formula  system  functional  remark  maximum rise in energy from any state to a later one on the full reaction and desorption profile [eV]
hydroxylated m-HfO2(-111) with 2.3 terminal and 2.3 bridging OH per nm²  reaction O-H* + BCl3 → O-BCl2* + HCl (first ligand exchange), cell area 1.31 nm²  RPBE//r2SCAN+rVV10  r2SCAN+rVV10 missed its lab check on barriers; a higher saddle may lie on the way; other bonds change too; the path ends above the lowest product, and the step's own rise may be far lower; the saddle may be that of another motion  0.54